Simulation summary

Calculations on PbIn2O5 (Pnma) with HSE06 yield a magnetic moment of 0.00 μ_B/atom. Calculations on BaNiTeO6 (P312) with r2SCAN yield a magnetic moment of 0.00 μ_B/atom. Calculations on Fe3Ni3Pt2 (Fmmm) with r2SCAN yield an energy cost of the most favourable interchange of two atoms of different species of -0.24 eV. With r2SCAN+rVV10, we obtain for InSiS3 (R-3) a shear modulus μ of 21 GPa and a tensile modulus of 53 GPa. Calculations on Hg3SiO2F6 (P-3m1) with HSE06+D3 yield a heat of formation of -1.95 eV atom⁻¹. Calculations on the point defect B_Cd in Cd2ZnTe3 (Cc) with the study of a defect (r2SCAN+rVV10, against HSE06's band edges) yield a defect formation energy at mid-gap under the most favorable growth conditions of 2.01 eV and a defect formation energy at mid-gap on the lowest-energy site under the most favorable growth conditions of 2.01 eV. With r2SCAN, we obtain for lead(II) arsenate (R-3m) a heat of formation of -1.43 eV atom⁻¹. In experiments on Pb3(AsO4)2 (phase not stated), the formation enthalpy is -1780.2 kJ/mol, or -1.4193 eV/atom (single crystal, 298.15 K). With r2SCAN, we obtain for a (010)-oriented surface of Sc2Pt3Si5 (Cmc2_1) a non-dissociative H2S adsorption energy with the r2SCAN functional of -0.50 eV. Calculations on a (011)-oriented surface of Fe5Ni6Ge (Immm) with r2SCAN yield an E_vac − E_F of 4.51 eV. With r2SCAN, we obtain for a (31-1)-oriented surface of HfTiC (C2/m) an E_vac − E_F of 3.63 eV. With HSE06+D3, we obtain for Ga2Te3 (Cc) a heat of formation of -0.38 eV atom⁻¹. Measurements on Ga2Te3 (F-43m) find a formation enthalpy of -199 kJ/mol (298 K, calorimetry). With r2SCAN+rVV10, we obtain for ZrSnO4 (Cmmm) a density of 6.10 g cm⁻³, a formation energy ΔE_cp relative to the most competing phases of 48 meV/atom and a cohesive energy per atom of 6.30 eV atom⁻¹. With HSE06, we obtain for alpha-strontium phosphate a calculated bandgap of 7.45 eV. With r2SCAN, against HSE06's band edges, we obtain for the point defect Mn_i in Y3BiO6 (R-3) an E_C − E_D of 2.23 eV and a deepest defect level measured from the nearest band edge of 1.61 eV. With HSE06, we obtain for HoClF2 (P42/mnm) (remark: 4f levels left out) a calculated bandgap of 7.20 eV. With r2SCAN+rVV10, we obtain for a (0001)-oriented surface of sodium hexabromorhenate (R-3) a surface energy of 0.10 J/m2. With r2SCAN+rVV10, we obtain for MgPd6Sn (P4/mmm) an elongation of the crystal's equilibrium form of 1.01, a flatness of the equilibrium crystal habit of 1, a Wulff-shape surface energy Σγ_hkl A_hkl/ΣA_hkl of 1.658 J/m2, a formation energy of a 5 nm nanoparticle of -0.281 eV atom⁻¹ and an ECS sphericity of 0.94. Calculations on TiMnIr2 (Fm-3m) with r2SCAN yield a K_0 of 234 GPa. Calculations on cubic lutetium pyrogermanate with HSE06 yield a calculated min. direct gap of 5.59 eV. With r2SCAN, we obtain for the (411) surface of Mo9NiSi6 (I-42m) (no spin) a surface energy of 2.49 J/m2. Calculations on CaGeSe2 (R-3m) with DD-RSH-CAM with spin-orbit coupling yield a calculated bandgap difference (lowest direct − fundamental, DD-RSH-CAM) of 0.00 eV. With r2SCAN, we obtain for TaW4 (R-3m) a shear modulus μ of 137 GPa and a tensile modulus of 356 GPa. In experiments on Ta0.2W0.8 (alloy, Im-3m), the Young's modulus is 321 GPa (polycrystal, powder metallurgy, read from smoothed curve). Calculations on K3Se5 (P1) with HSE06 yield a calculated bandgap of 1.63 eV. Calculations on Zr7ReO16 (P1) with HSE06 yield a calculated bandgap of 3.11 eV.